First-principles data

Formula & System & Theory & Remark & Initial-state average ICOHP of the back bonds to Mo left unbroken, for surface Mo that gains 1 added Br neighbours [eV] & Mean ICOHP of remaining molybdenum–molybdenum back bonds after the modification at surface Mo attached to 1 added Br [eV] \\
\hline
initially unpassivated molybdenum (100) surface with bromine adsorbed to an areal density of 1.3 atoms/nm² & simulation cell with a 0.79 nm² cross-section parallel to the surface & r2SCAN+rVV10 & a rebuilt layer, which a real surface needn't reach; from a provisional projection; r2SCAN+rVV10's magnetism here may be an artefact & -2.18 & -1.90 \\